{"formula": "ordered AlAs0.5Sb0.5", "sg": "P-4m2, No. 115", "case": "neutral Sb monovacancy, 32 atoms per supercell", "xc": "DFT-PBEsol", "mean outward displacement of first-shell atoms from the defect site [angstrom]": -0.471, "maximum host-atom displacement [angstrom]": 0.660}
{"formula": "WMoTe4", "sg": "P-6m2", "case": "neutral Te vacancy (next to 3 Mo), 24-atom cell", "xc": "rev-vdW-DF2", "mean outward displacement of first-shell atoms from the defect site [angstrom]": -0.079, "maximum host-atom displacement [angstrom]": 0.099}
{"formula": "ordered GaSe0.75S0.25", "sg": "P3m1, No. 156", "case": "neutral Ga antisite on the S site, 32-atom simulation cell, -2.4% equibiaxial strain parallel to (0001)", "xc": "PBE+D3(BJ)", "mean outward displacement of first-shell atoms from the defect site [angstrom]": -0.026, "maximum host-atom displacement [angstrom]": 0.136}
{"formula": "NbSSe", "sg": "P-6m2, No. 187", "case": "neutral Nb monovacancy (next to 6 Se), 24 atoms per supercell", "xc": "PBE+D3(BJ)", "mean outward displacement of first-shell atoms from the defect site [angstrom]": -0.039, "maximum host-atom displacement [angstrom]": 0.055}
{"formula": "Mg4S2SeTe", "sg": "Cmmm, No. 65", "case": "neutral S monovacancy, 32 atoms per supercell", "xc": "DFT-PBEsol", "mean outward displacement of first-shell atoms from the defect site [angstrom]": 0.079, "maximum host-atom displacement [angstrom]": 0.152}
{"formula": "ordered Si0.5Ge0.5", "sg": "Iba2, No. 45", "case": "neutral Ge antisite on the Si site, 32 atoms per supercell", "xc": "DFT-PBEsol", "mean outward displacement of first-shell atoms from the defect site [angstrom]": 0.051, "maximum host-atom displacement [angstrom]": 0.069}
{"formula": "TaMo2Cu2Al6", "sg": "Cm, No. 8", "case": "neutral Al monovacancy (next to 6 Al, 2 Cu, 3 Mo and 1 Ta), 33 atoms per supercell", "xc": "DFT-PBE", "mean outward displacement of first-shell atoms from the defect site [angstrom]": -0.059, "maximum host-atom displacement [angstrom]": 0.427}
{"formula": "Cd2SbAuTe5", "sg": "P3m1, No. 156", "case": "neutral Te antisite on the Sb site, 36 atoms per supercell", "xc": "PBE+D3(BJ)", "mean outward displacement of first-shell atoms from the defect site [angstrom]": 0.049, "maximum host-atom displacement [angstrom]": 0.201}